cubic In₂O₃, silicon-fluorine pair (Si(In)–F(O)), charge state +2, C1 symmetry by r2SCAN meta-GGA => mean distance from Si to 4 O neighbours (for the defect's Si) 1.690 Å, mean distance from F to 3 In neighbours (for the defect's F) 2.199 Å, net spin moment 0 μB